Simulation summary

[r²SCAN] BaMg2F6 (Pnma): density = 4.05 g/cm³, energy above competing phases = 25 meV/atom, cohesive energy = 5.13 eV/atom
[G0W0@r2SCAN] ternary skutterudite Ge3Ir2Se3: electrons' onset of fast impact ionisation by G0W0 = 4.34 eV, calculated band gap by G0W0, as the ionisation rates use it = 1.47 eV, holes' onset of fast impact ionisation by G0W0 = 4.7 eV, lifetime of electrons 15 eV above the conduction bottom by G0W0 = 0.61 fs
[r2SCAN+rVV10] Au4In3Sn (Pmm2), (101) slab: surface energy = 0.87 J/m2
[r2SCAN+rVV10] CdBeTe2 (I-42d): bulk modulus = 51 GPa
[GGA-PBEsol] Nb4CrSi3 (I4/mcm), (110) slab, no spin: surface energy = 2.66 J/m2
[HSE] luzonite-type In0.25Ga0.75P (P-43m): volume = 21.6 Å³/atom
[r²SCAN] HoNiSb2 (P4/nmm): volume = 21.9 Å³/atom
[r2SCAN+U] Li2VF6 (P42/mnm): free path beyond which half of the heat is carried at 300 K by the Boltzmann equation in r2SCAN+U = 5.8 nm, share of the heat-carrying phonons' scattering that is by four-phonon collisions at 300 K by the Boltzmann equation in r2SCAN+U = 13.4 %, rise in the lattice thermal conductivity in r2SCAN+U at 300 K with one isotope of each element = 0.15 %
[r2SCAN+U] Mg5VO6 (C2/m): shear modulus = 129 GPa, Young's modulus = 309 GPa
[r²SCAN] BaCuP (P6_3/mmc): volume = 23.3 Å³/atom
[HSE06+D3] Na2PdO2 (Cmc2_1): calculated least direct gap = 4.02 eV, density = 5.02 g/cm³, energy above competing phases = -104 meV/atom; vs measured: Na2PdO2 (orthorhombic): density = 4.6 g/cm³ (X-ray density, X-ray diffraction)
[r2SCAN+D4] ordered GaSe0.5S0.5 (P-3m1): formation energy = -0.72 eV/atom
[linear response in PBEsol] Sc3GeN2 (P63/mmc): electron-phonon coupling λ = 0.29
[strained cells' stresses (r2SCAN+rVV10)] LiGaTeS (Pna2_1), temperature: 600, bands: hse06, carriers: electrons, doping: 19: longitudinal modulus, as AMSET was given it = 65 GPa
[r2SCAN+rVV10] InTeS (P21): density = 4.88 g/cm³, energy above competing phases = 117 meV/atom, cohesive energy = 3.18 eV/atom
[HSE] orthorhombic Y2TiO5 (Pnma): calculated least direct gap = 5.33 eV, calculated band gap with spin-orbit coupling = 5.19 eV